| Crystal | Symmetry | System | Functional | Remark | Result |
|---|---|---|---|---|---|
| uranium monosilicide (010) surface | No. 62 | film thickness 7.0 Å | BEEF-vdW | - | density of states N(E) averaged over approximately EF ± 0.2 eV 1.859 states/eV per atom; spin polarization near EF 27.42 %; highest spin moment of any atom 1.754 Bohr magnetons |
| RhPt2 | - | (001) film, about 12 Å thick, with Ni for the outermost Pt | PBEsol | - | density of states N(E) averaged over approximately EF ± 0.2 eV 1.840 states/eV per atom; spin polarization near EF -7.07 %; highest spin moment of any atom 0.734 Bohr magnetons |
| Mn2Rh6B | No. 225 | - | HSE06 | - | density of states N(E) averaged over approximately EF ± 0.2 eV 0.554 states/eV per atom; spin polarization near EF -16.81 %; highest spin moment of any atom 4.397 Bohr magnetons |
| CoPt2Cu | No. 123 | - | PBEsol | - | density of states N(E) averaged over approximately EF ± 0.2 eV 0.733 states/eV per atom; Fermi-surface average of vF 4.313 10⁵ m/s; spin polarization near EF -41.83 %; arithmetic mean of the Voigt and Reuss shear moduli 103.4 GPa; Young's modulus (Voigt–Reuss–Hill average) 271.2 GPa; elastic stiffness coefficient c11 426.3 GPa |
| Ru2IrSi3 | P4/mmm | - | mBEEF | - | density of states N(E) averaged over approximately EF ± 0.2 eV 0.451 states/eV per atom |
| Sc4RhGa3 | P4/mmm | (110) surface, 11.6 Å film | HSEsol | doubtful | density of states N(E) averaged over approximately EF ± 0.2 eV 0.473 states/eV per atom |
| Fe3Pt2Pd | P2/m | (001) surface, 6.5 Å film | PBEsol | - | density of states N(E) averaged over approximately EF ± 0.2 eV 0.908 states/eV per atom; spin polarization near EF -61.57 %; highest spin moment of any atom 3.006 Bohr magnetons |
| LiCu2Si (110) surface | No. 225 | film thickness 8.0 Å | PBEsol | - | density of states N(E) averaged over approximately EF ± 0.2 eV 0.309 states/eV per atom |
| Pd2Au2Bi | - | (100)-cut slab, film thickness ~14 Å, plane indexed on the ordered lattice, Ag replacing the outermost Au atoms | optPBE-vdW | - | density of states N(E) averaged over approximately EF ± 0.2 eV 0.496 states/eV per atom |
| LaScNi2Si2 | P-3m1 | - | PBEsol | - | density of states N(E) averaged over approximately EF ± 0.2 eV 0.498 states/eV per atom; arithmetic mean of the Voigt and Reuss shear moduli 67.29 GPa; Young's modulus (Voigt–Reuss–Hill average) 169.7 GPa; elastic stiffness coefficient c11 236.0 GPa; elastic stiffness coefficient c12 76.04 GPa; elastic stiffness coefficient c13 67.86 GPa |
| Pd3AuSb8 (0001) surface | No. 148 | film thickness 7.5 Å | LDA | - | density of states N(E) averaged over approximately EF ± 0.2 eV 0.621 states/eV per atom |
| YRh2Zn2 (100) surface | No. 127 | film thickness 10.8 Å | r²SCAN+D3(BJ)-ATM | - | density of states N(E) averaged over approximately EF ± 0.2 eV 0.450 states/eV per atom |